{"compound": "reaction SiF3-OSi(OH)3 + HO2⁻ (aq, Si-O cleavage, anion O-O bond kept, SiO2 cluster model)", "system": "3 added explicit waters, c(etchant) = 1 mol/L, along the associative path", "method": "ωB97M-V/SMD//B3LYP-D4", "remark": "this method missed its lab check", "in vacuo electronic energy contribution to the free energy of activation at 25 °C [kJ mol⁻¹]": 137.6, "implicit-solvent correction to the activation free energy at 25 °C [kJ mol⁻¹]": -81.5, "vibrational zero-point term in the activation Gibbs energy at T = 25 °C [kJ mol⁻¹]": -7.4, "thermal enthalpy component of the free energy barrier at 25 °C [kJ mol⁻¹]": -7.1, "ΔG‡ − ΔH‡ at 25 °C (entropic term, −TΔS‡) [kJ mol⁻¹]": 16.8}
{"compound": "2H-WS2", "space_group": "P63/mmc", "system": "vacancy of S, 2H polytype, at the measured lattice, charge 0, atom: W with 5 S at 2.37 to 2.40 Å, 2.4 Å from the defect", "method": "PBEsol ΔSCF on r²SCAN geometries", "remark": "such values missed their lab check, which had only other elements", "W 4f XPS chemical shift relative to the defect-free host [eV]": -0.09}
{"compound": "hexagonal AlN", "space_group": "P63mc, no. 186", "system": "intrinsic I_1 fault on the (0001) plane, stretched by 3% perpendicular to the plane, with the work term for that constant stress included", "method": "LDA on r²SCAN geometries", "remark": "not checked against measurements", "fault energy per unit area [mJ/m²]": 66.9}
{"compound": "N dangling bond (backed by two Si) with added H near the interface of SiO2 on Si3N4 (model 2)", "system": "1.2 Å deep in a-Si3N4, measured from interface 2", "method": "HSE06 hybrid DFT", "remark": "one site in one model", "net spin polarization N↑ − N↓ in charge state 0 [μ_B]": 0.00}
{"compound": "reactant complex of the gas-phase protolysis Al(CH3CH(CH3)O)(CH3)2 + HCOOH → Al(CH3CH(CH3)O)(HCOO)(CH3) + CH4", "system": "S = 0", "method": "PBE0-D3(BJ)//ωB97X-D3(BJ)", "remark": "not checked against measurements", "enthalpy change from the free reactants at 298 K [kJ mol⁻¹]": -74.5}
{"compound": "WSi2", "system": "[3-31] step on the (110) surface, C11b structure, unreconstructed, one layer high, from the vicinal (3 2 -3) surface with terraces 5.7 Å wide", "method": "r²SCAN+rVV10 on rescaled PBEsol geometries", "remark": "this method missed its lab check", "step formation energy E_step per unit cell along the step [meV]": 1170, "step formation energy β per unit length [meV/Å]": 149.1}
{"compound": "bulk HfF4 crystal", "space_group": "C2/c", "system": "etch reaction HfF4(s) + 2 CH3OH(g) → HfF2(OCH3)2(g) + 2 HF(g)", "method": "r²SCAN+rVV10", "overall reaction energy per removed atom [eV]": 3.53}
{"compound": "clean Ru(0001)", "system": "reaction Ru(EtCp)2 → C14H17Ru* + H* (by C-H scission; Ru(EtCp)2 = bis(ethylcyclopentadienyl)ruthenium) at a full inhibitor layer of diethyl disulfide (bound by Et2S2 → 2 C2H5S*; 2.5 per nm²), less one molecule per cell,, lateral cell area: 1.57 nm²", "method": "rev-vdW-DF2//r²SCAN+rVV10", "remark": "not checked against measurements", "saddle-point energy relative to the isolated reactants [eV]": -0.43, "E_a from the adsorbed state [eV]": 0.54, "change in transition-state energy due to the inhibitor (inhibited − uninhibited, most favorable site on each) [eV]": 1.41, "ΔE, separated reactants → adsorbed products [eV]": -1.30}